First-principles data

Calculations on the (114) facet of K$_4$W$_2$OCl$_{10}$ (#139) (2 Cl (out of OCl$_4$) termination above Cl, WCl$_2$, 4 K, WCl$_2$, Cl and OCl$_4$, from the bulk band edges) with HSE06 yield a VBM depth below vacuum of 5.6 eV.

With r²SCAN, we obtain for the (001) facet of gamma-manganese tetraphosphide (P termination above P and Mn, from the bulk band edges) a VBM depth below vacuum of 5.3 eV.

With r²SCAN, we obtain for the (110) facet of HfGe$_2$O$_6$ (#15) (O termination above O and Hf, from the bulk band edges) a VBM depth below vacuum of 7.6 eV.

Calculations on the (110) facet of ordered Mg$_{0.25}$Zn$_{0.75}$Te (#121) (Zn$_2$Te termination above Te, from the bulk band edges) with HSE06 yield a VBM depth below vacuum of 5.9 eV.